* Ta₄SrO₁₁ (P6₃22), Cu_Ta center (site 1 of 2), sublattice concentration 1/8: PBEsol+DMFT largest lasting magnetic moment of any d shell in the paramagnetic regime 0.014 Bohr magnetons, largest instantaneous d-shell magnetic moment 0.973 Bohr magnetons
* Ir2NiO6 (P42/mnm): PBEsol+DMFT largest lasting magnetic moment of any d shell in the paramagnetic regime 1.108 Bohr magnetons, largest instantaneous d-shell magnetic moment 1.536 Bohr magnetons, quasiparticle mass renormalization 2.144
* Ga₂Ti₆C (Fm3̄m), (111)-oriented surface, 9.4 Å thick: PBEsol+DMFT largest lasting magnetic moment of any d shell in the paramagnetic regime 0.368 Bohr magnetons, largest instantaneous d-shell magnetic moment 1.643 Bohr magnetons, quasiparticle mass renormalization 1.289
* Al₃MnLa (Pm3̄m): PBEsol+DMFT largest lasting magnetic moment of any d shell in the paramagnetic regime 0.251 Bohr magnetons, largest instantaneous d-shell magnetic moment 1.853 Bohr magnetons, quasiparticle mass renormalization 1.229
* AgTl2CrCl6 (C2/m): PBEsol+DMFT largest lasting magnetic moment of any d shell in the paramagnetic regime 3.082 Bohr magnetons, largest instantaneous d-shell magnetic moment 3.246 Bohr magnetons
* Ni₂PtFeMn₂ (P4mm): PBEsol+DMFT largest lasting magnetic moment of any d shell in the paramagnetic regime 3.746 Bohr magnetons, largest instantaneous d-shell magnetic moment 3.869 Bohr magnetons
* MoMgN₂ (P6₃/mmc), Pt_Mg center, sublattice concentration 1/8: PBEsol+DMFT largest lasting magnetic moment of any d shell in the paramagnetic regime 0.026 Bohr magnetons, largest instantaneous d-shell magnetic moment 1.683 Bohr magnetons
* Ti3IrCo2 (P4/mmm), (101) surface, 8.4 Å film: PBEsol+DMFT largest lasting magnetic moment of any d shell in the paramagnetic regime 0.654 Bohr magnetons, largest instantaneous d-shell magnetic moment 1.647 Bohr magnetons, quasiparticle mass renormalization 1.606
* CoSrSi (P4/nmm), (100)-oriented surface, 5.8 Å thick: PBEsol+DMFT largest lasting magnetic moment of any d shell in the paramagnetic regime 0.145 Bohr magnetons, largest instantaneous d-shell magnetic moment 1.361 Bohr magnetons, quasiparticle mass renormalization 1.159
* Rb2MnCu2Te4 (C2/m), (110) surface, 7.6 Å film: PBEsol+DMFT largest lasting magnetic moment of any d shell in the paramagnetic regime 3.641 Bohr magnetons, largest instantaneous d-shell magnetic moment 3.786 Bohr magnetons
* Al₂FeNiLa (P4/nmm): PBEsol+DMFT largest lasting magnetic moment of any d shell in the paramagnetic regime 0.886 Bohr magnetons, largest instantaneous d-shell magnetic moment 1.928 Bohr magnetons, quasiparticle mass renormalization 1.671
* Al₆Cu₂Ir₃Co₃ (Pm): PBEsol+DMFT largest lasting magnetic moment of any d shell in the paramagnetic regime 0.803 Bohr magnetons, largest instantaneous d-shell magnetic moment 1.646 Bohr magnetons, quasiparticle mass renormalization 1.529
* α-PbCl2-type manganese difluoride: PBEsol+DMFT (remark: not the ground state) largest lasting magnetic moment of any d shell in the paramagnetic regime 4.929 Bohr magnetons, largest instantaneous d-shell magnetic moment 4.936 Bohr magnetons
* RuMg₃O₆ (R3̄), Fe_Ru center (site 2 of 2), sublattice concentration 1/4: PBEsol+DMFT largest lasting magnetic moment of any d shell in the paramagnetic regime 2.944 Bohr magnetons, largest instantaneous d-shell magnetic moment 3.198 Bohr magnetons
* WRuGe2 (Fm-3m): PBEsol+DMFT largest lasting magnetic moment of any d shell in the paramagnetic regime 0.206 Bohr magnetons, largest instantaneous d-shell magnetic moment 1.495 Bohr magnetons, quasiparticle mass renormalization 1.101
* KLaTi2O6 (C2/m): PBEsol+DMFT largest lasting magnetic moment of any d shell in the paramagnetic regime 0.034 Bohr magnetons, largest instantaneous d-shell magnetic moment 1.202 Bohr magnetons
* CuNi (P6₃/mmc), (101̄0)-oriented surface, 8.6 Å thick: PBEsol+DMFT largest lasting magnetic moment of any d shell in the paramagnetic regime 0.577 Bohr magnetons, largest instantaneous d-shell magnetic moment 1.016 Bohr magnetons, quasiparticle mass renormalization 2.369
* Co₇Nb₅Ta (R3m): PBEsol+DMFT largest lasting magnetic moment of any d shell in the paramagnetic regime 0.372 Bohr magnetons, largest instantaneous d-shell magnetic moment 1.753 Bohr magnetons
* FeRu₂Nb (P4/mmm), (110)-oriented surface, 4.4 Å thick: PBEsol+DMFT largest lasting magnetic moment of any d shell in the paramagnetic regime 2.632 Bohr magnetons, largest instantaneous d-shell magnetic moment 2.845 Bohr magnetons
* AlTi₂BaO₆ (Cm): PBEsol+DMFT largest lasting magnetic moment of any d shell in the paramagnetic regime 0.984 Bohr magnetons, largest instantaneous d-shell magnetic moment 1.386 Bohr magnetons
* Fe₃Pt₂Si₂ (C2/m): PBEsol+DMFT largest lasting magnetic moment of any d shell in the paramagnetic regime 1.773 Bohr magnetons, largest instantaneous d-shell magnetic moment 2.325 Bohr magnetons, quasiparticle mass renormalization 3.668
* Ti3Ni4Bi4 (I-42m): PBEsol+DMFT largest lasting magnetic moment of any d shell in the paramagnetic regime 0.072 Bohr magnetons, largest instantaneous d-shell magnetic moment 1.646 Bohr magnetons
* Pd₃Y₂Mg (P4/mmm): PBEsol+DMFT largest lasting magnetic moment of any d shell in the paramagnetic regime 0.012 Bohr magnetons, largest instantaneous d-shell magnetic moment 0.741 Bohr magnetons, quasiparticle mass renormalization 1.006
* Al₂Ni₃Co₂ (C2/m), (100)-oriented surface, 3.7 Å thick: PBEsol+DMFT largest lasting magnetic moment of any d shell in the paramagnetic regime 1.133 Bohr magnetons, largest instantaneous d-shell magnetic moment 1.643 Bohr magnetons, quasiparticle mass renormalization 3.423